{"compound": "Cu2I4Mg", "space_group": "#121", "method": "PET-MAD-S 1.6 (machine-learned potential)", "volume per atom [A^3/atom]": 32.3}
{"compound": "Ag5Au3Hf2", "space_group": "#38", "method": "SOGGA", "volume per atom [A^3/atom]": 17.4}
{"compound": "BaMgO8Se2", "space_group": "#148", "method": "DFT-HSE06", "volume per atom [A^3/atom]": 14.1}
{"compound": "GeLu2O7Si", "space_group": "#8", "method": "SevenNet-0 (machine-learned potential)", "volume per atom [A^3/atom]": 13.3}